Computed values

KS2ScSe2Si (P2_1, monoclinic) by DFT-HSE06 => computed VBM–CBM gap 3.00 eV
PtPd2Ni6 (C2/m) by EAM (force field) => volume per atom 12.1 Å^3/atom
GeKO (I4/mmm, tetragonal) by DFT-PBEsol => volume per atom 22.0 Å^3/atom
Hg6NbZr (Amm2, orthorhombic) by DFT-HSE06 => mean density of states in a window of roughly ±0.4 eV centred on E_F 0.524 states/eV per atom
GeIr2Mn (Fm-3m, cubic) by DFT-PBEsol => formation energy per atom -0.14 eV/atom
Bi2OS2 (P4/nmm, tetragonal), -0.75% biaxial strain in the (001) plane by rev-vdW-DF2 => conduction-band effective mass 0.22 m₀
Al2AsIn3Sb4 (Imm2, orthorhombic) by DFT-r2SCAN => volume per atom 31.3 Å^3/atom
PtY2Zn (P4/mmm, tetragonal) by r²SCAN-L => computed VBM–CBM gap 0.00 eV
ordered In2Se0.5S0.5 (R-3m, rhombohedral) by OFR2 => mean density of states in a window of roughly ±0.4 eV centred on E_F 0.332 states/eV per atom
M'-LuTaO4 (P2/c), +2% biaxial strain in the (100) plane by HSE06+BSE (remark: doubtful) => electron–hole binding energy of the lowest direct excitonic state 1.061 eV, lowest dipole-allowed exciton energy 4.995 eV, real part of the complex refractive index at 589 nm with excitonic effects 2.189
Cd2SSe2TeZn2 (Amm2, orthorhombic) by B1WC => computed minimum direct energy gap 1.267 eV
Cs3K3H4F2 (C2) by BEEF-vdW (remark: doubtful) => conduction-band effective mass 0.84 m₀
LaLuO3 (lanthanum lutetium oxide) (P3m1, trigonal) by DFT-PBEsol => lowest zone-center optical phonon frequency (negative if imaginary) 99.61 cm^-1, average electronic part of the relative permittivity 4.779, mean long-wavelength refractive index 2.186, optical anisotropy Δn (n_e − n_o) -0.034
H3PS4 (Cm, monoclinic) by PBEsol+D3(BJ) => conduction-band effective mass 1.21 m₀
BeGeNa2Sb2 (P3m1, trigonal) by AK13 => computed VBM–CBM gap 1.44 eV
Ru7V6 (R-3m, rhombohedral), +1.5% uniaxial strain along [0001] by DFT-r2SCAN => average transverse strain -0.520 %